{"formula": "single Bi atom on freestanding monolayer 1H-MoSe2 with a V_Mo defect", "xc": "HSE06+rVV10 on r2SCAN+rVV10 geometries", "remark": "the same calculation in r2SCAN+rVV10 missed its lab check", "depth of the deepest binding site below the free-atom energy (positive if bound) [eV]": 4.36, "E_TS − E_free atom for penetration through the sheet [eV]": -1.77, "energy of the most strongly bound site measured from the adatom state on the pristine sheet [eV]": -3.97, "saddle-point energy for permeation through the sheet, relative to an adatom on the pristine sheet [eV]": -1.38}
{"formula": "gas-phase reaction Sc(OEt)3 + NH3 → Sc(NH2)(OEt)2 + EtOH", "xc": "ωB97M-V//PBE0-D3(BJ)", "remark": "not checked against measurements", "ΔrH(298 K) [kJ mol⁻¹]": 71.8, "ΔG_rxn at 298 K and 1 bar [kJ mol⁻¹]": 73, "ΔG_rxn at 500 K and 1 bar [kJ mol⁻¹]": 71, "ΔG_rxn at 700 K and 1 bar [kJ mol⁻¹]": 69}
{"formula": "the gas-phase reaction Rh(hfac)3 → Rh(hfac)2 + hfac", "case": "hfac: hexafluoroacetylacetonato", "xc": "a collision-limit estimate on r2SCAN-D4//PBE0-D3(BJ)", "remark": "not checked against measurements", "maximum possible log10 k∞ at 200 °C, k∞ in s⁻¹": -14.2, "maximum possible log10 k∞ at 300 °C, k∞ in s⁻¹": -7.8, "maximum possible log10 k∞ at 400 °C, k∞ in s⁻¹": -3.2}
{"formula": "pristine AlN (10-10) facet", "case": "surface N atom (bonded to 3 Al, and to Si of the adsorbate; 0.2 Å above the adsorbate-free surface's top heavy atom) beside reacted SiMe3(NMe2) (split into C4H12NSi (on Al and N) and CH3 (on Al)), coverage 1.08 per nm²", "xc": "PBEsol ΔSCF on r2SCAN+rVV10 geometries", "remark": "its lab check passed, but had no case like this; other products may be lower", "N 1s core-level binding energy (CLBE, from the surface's pre-adsorption vacuum level, aligned to one measured peak) [eV]": 402.26, "N 1s chemical shift referenced to the substrate's own N 1s line [eV]": 0.90}